DFT results

According to r2SCAN+rVV10, a surface Si atom (bonded to 4 O, and to Cl of the adsorbate; 1.4 Å below the adsorbate-free surface's top heavy atom) beside intact adsorbed HfCp2Cl2 on dehydrated a-SiO2 (strained, exposed Si sites, 1.4 free OH nm⁻²) (coverage 0.69 × 10¹⁴ cm⁻²) (remark: one small patch, and a learned potential made the glass; the surface is metastable, as it has a lower form) has a minimum Si–O bond length of 1.66 Å, a largest bond length d(Si–O) of 1.92 Å and a Si(surface)-Cl(adsorbate) bond distance of 2.21 Å.